{"compound": "monoclinic La3Ni3Au3Sn5Sb", "space_group": "No. 3", "system": "distant pair", "method": "r2SCAN+SOC", "density of electronic states g(E) within roughly 0.4 eV on either side of the Fermi level [states/eV per atom]": 0.399}
{"compound": "tetragonal ordered Mg0.5Zn0.5La", "space_group": "No. 123", "system": "Y incorporated on the La sublattice, substitution level 1/16", "method": "r²SCAN", "density of electronic states g(E) within roughly 0.4 eV on either side of the Fermi level [states/eV per atom]": 0.897}
{"compound": "trigonal AgCuAl2", "space_group": "No. 156", "system": "Zn incorporated on the Al sublattice (next to 3 Ag and 9 Al), substitution level 1/18", "method": "r²SCAN", "density of electronic states g(E) within roughly 0.4 eV on either side of the Fermi level [states/eV per atom]": 0.266}
{"compound": "CuMnBr6", "space_group": "C2/m", "system": "Bi substituting for Cu, 1 in 4", "method": "r2SCAN+rVV10", "density of electronic states g(E) within roughly 0.4 eV on either side of the Fermi level [states/eV per atom]": 0.362, "spin polarization P close to the Fermi level [%]": 31.31, "net μ_spin per cell [Bohr magnetons]": 16, "largest local magnetic moment (spin contribution) [Bohr magnetons]": 3.597}
{"compound": "hexagonal CaZnGe", "space_group": "No. 194", "system": "neutral Ca vacancy, 24 atoms/cell", "method": "r2SCAN+SOC", "density of electronic states g(E) within roughly 0.4 eV on either side of the Fermi level [states/eV per atom]": 0.385}
{"compound": "tetragonal Ag2In5", "space_group": "No. 139", "method": "LDA", "density of electronic states g(E) within roughly 0.4 eV on either side of the Fermi level [states/eV per atom]": 0.397}
{"compound": "Nb3Ru3GeSi2", "space_group": "P-62m", "method": "optB88-vdW", "density of electronic states g(E) within roughly 0.4 eV on either side of the Fermi level [states/eV per atom]": 0.725}
{"compound": "trigonal CaLaPd2As2", "space_group": "No. 164", "method": "r2SCAN+SOC", "density of electronic states g(E) within roughly 0.4 eV on either side of the Fermi level [states/eV per atom]": 0.316}
{"compound": "tetragonal Ta5Nb4Pd", "space_group": "No. 123", "system": "neutral Pd antisite on the Nb site (8-fold site), 40 atoms/cell", "method": "r2SCAN+SOC", "density of electronic states g(E) within roughly 0.4 eV on either side of the Fermi level [states/eV per atom]": 0.967}
{"compound": "monoclinic Ba2LaHfO6", "space_group": "No. 12", "method": "r2SCAN+D3(BJ)-ATM+SOC", "density of electronic states g(E) within roughly 0.4 eV on either side of the Fermi level [states/eV per atom]": 0.840}
{"compound": "orthorhombic TiNb3Mo4", "space_group": "No. 47", "method": "HSE", "density of electronic states g(E) within roughly 0.4 eV on either side of the Fermi level [states/eV per atom]": 0.800}
{"compound": "Y3Pt2Ni", "space_group": "P4/mmm", "system": "Cu substituting for Ni, 11.1% Cu", "method": "optPBE-vdW", "remark": "doubtful: the k-mesh, or the interpolation on it, may be too coarse", "density of electronic states g(E) within roughly 0.4 eV on either side of the Fermi level [states/eV per atom]": 0.611}